Ca2Ni3CuSiGe (P3m1) | AM05 | heat of formation -0.45 eV per atom
Cr6Al2GaB6 (C2/m), +3% equibiaxial strain in (100) | r²SCAN | atomic volume 9.8 Å^3/atom
Nb2TiMoSe8 (Pmm2) | rev-vdW-DF2 | density of states within about 0.4 eV of the Fermi energy 0.684 states/eV per atom
BaAl4O7 (C2/c), +3.6% [001] uniaxial strain, lateral dimensions fixed | GGA-PBEsol | calculated bandgap 3.69 eV
Ca2NiO3F (P4/nmm) | PET-OMat-S (machine-learned potential) | shear modulus (VRH average) 42.58 GPa | aggregate Young's modulus Y (VRH) 112.3 GPa | elastic modulus C11 173.6 GPa | elastic modulus C12 58.39 GPa | elastic modulus C13 74.83 GPa | elastic modulus C33 165.0 GPa
Cd2ScPd3 (P4/mmm) | r²SCAN | density of states within about 0.2 eV of the Fermi energy 0.341 states/eV per atom
CuAsTe (Pbcn) | TM | density of states within about 0.4 eV of the Fermi energy 0.208 states/eV per atom
SrAg2Sn3 (P6/mmm) | TPSS | atomic volume 26.4 Å^3/atom
Lu2Cr2C3 (C2/m) | GGA-PBEsol | atomic volume 12.4 Å^3/atom
MoNiCu5 (Cm) | GGA-PBEsol | calculated bandgap 0.00 eV
Ta12Cu3Ni (I4/mmm) | HSE | atomic volume 16.5 Å^3/atom
HfZrTi2V2Ru2 (P-4m2), with the lattice vectors of HfZrTi2Mn2Ru2 | SevenNet-l3i5 (machine-learned potential) | elastic modulus C44 10.18 GPa | Poisson's ratio (Voigt–Reuss–Hill average) 0.459 | polycrystalline longitudinal sound velocity 4.898 km s⁻¹ | polycrystalline shear wave velocity 1.356 km s⁻¹ | θD from the mean sound velocity 184.6 K